DFT results

## ordered SnTe$_{0.25}$S$_{0.75}$ (#146)
HSE06 with spin-orbit coupling results
E$_{g}$,dir − E$_{g}$ (HSE06+SOC): 0.14 eV
SOC-induced band gap narrowing (HSE06): 0.23 eV

## chalcopyrite MgSiSb$_{2}$
HSE06 with spin-orbit coupling results
E$_{g}$,dir − E$_{g}$ (HSE06+SOC): 0.01 eV
SOC-induced band gap narrowing (HSE06): 0.16 eV